With DFT (PBE), we obtain for O5TiW (space group Amm2) ((100) biaxial strain, ε_∥ = +1.5%, ε_⊥ = 0) a computed E_gap of 0.00 eV.
With rev-vdW-DF2, we obtain for ordered Cd0.5Zn0.5SnO2 (space group Imm2) (at a pressure of 3 GPa) a computed E_gap of 0.54 eV.
With rSCAN, we obtain for ordered Ge0.7Si0.3 (space group R3m) a computed E_gap of 0.69 eV.
Calculations on ordered PbCd1.5Zn0.5Se3 (space group P4/mmm) (at a pressure of 2 GPa) with TPSS yield a computed E_gap of 0.00 eV.
Calculations on ordered Ga0.5Al0.5Sb0.25As0.75 (space group Cm) with DFT (PBE) yield a computed E_gap of 0.52 eV.
Calculations on cubic O3SrTi (space group Pm-3m) with GW (G0W0 from PBE) yield a computed E_gap of 3.31 eV. Experiment gives it a band gap of 3.3 eV (perovskite).
With r2SCAN meta-GGA, we obtain for Cl6LaY (space group P-6) a computed E_gap of 4.50 eV.
Calculations on Ga2N3Y (space group P3m1) with r2SCAN meta-GGA yield a computed E_gap of 1.72 eV.